TiSmO₃Cl (C2/m)
functional: the study of doping limits (r2SCAN, against HSE06's band edges)
p-type doping limit above the valence-band top: 1.94 eV

spinel ZnGa2O4 (Fd-3m)
functional: the study of doping limits (r2SCAN, against HSE06's band edges)
p-type doping limit above the valence-band top: 2.05 eV
n-type doping limit below the conduction-band bottom: -0.41 eV

Ag2MgSiSe4 (Pc)
functional: the study of doping limits (r2SCAN, against HSE06's band edges)
p-type doping limit above the valence-band top: 0.45 eV
n-type doping limit below the conduction-band bottom: 0.89 eV

ordered Cd₀.₈Zn₀.₂Te (I-4)
functional: the study of doping limits (r2SCAN+rVV10, against HSE06's band edges)
p-type doping limit above the valence-band top: -0.32 eV
n-type doping limit below the conduction-band bottom: -0.13 eV

ZnHfN2 (Pna21)
functional: the study of doping limits (r2SCAN+rVV10, against HSE06's band edges)
p-type doping limit above the valence-band top: 1.40 eV
n-type doping limit below the conduction-band bottom: 1.09 eV

SiBr₂F₂ (C2/c)
functional: the study of doping limits (r2SCAN+rVV10, against HSE06's band edges)
p-type doping limit above the valence-band top: -0.02 eV

Hf₅SrRa₄O₁₅ (R-3m)
functional: the study of doping limits (r2SCAN, against HSE06's band edges)
p-type doping limit above the valence-band top: 0.90 eV

Ga2Ge2O7 (C2/c)
functional: the study of doping limits (r2SCAN, against HSE06's band edges)
p-type doping limit above the valence-band top: 2.21 eV
n-type doping limit below the conduction-band bottom: 0.25 eV

Al₄SiC₄ (P6₃cm)
functional: the study of doping limits (r2SCAN, against HSE06's band edges)
p-type doping limit above the valence-band top: 1.24 eV

Bi₄CaO₉ (Cmc2₁)
functional: the study of doping limits (r2SCAN, against HSE06's band edges)
p-type doping limit above the valence-band top: 0.89 eV
n-type doping limit below the conduction-band bottom: -0.80 eV

Zn3BeTe4 (I-42m)
functional: the study of doping limits (r2SCAN, against HSE06's band edges)
p-type doping limit above the valence-band top: -0.64 eV
n-type doping limit below the conduction-band bottom: 0.94 eV

AlHg₂CuTe₄ (Pmn2₁)
functional: the study of doping limits (r2SCAN, against HSE06's band edges)
p-type doping limit above the valence-band top: 0.08 eV
n-type doping limit below the conduction-band bottom: 0.26 eV